rev-vdW-DF2 run on COOH adsorbed on the Ru(10-15) surface finished: d_min(O–Ru), adsorbate O to surface Ru = 2.09 Å, d_min(C–Ru), adsorbate C to surface Ru = 2.03 Å, length of the longest O-C bond within the adsorbed species = 1.34 Å, intramolecular O–H bond length of the adsorbed species = 0.98 Å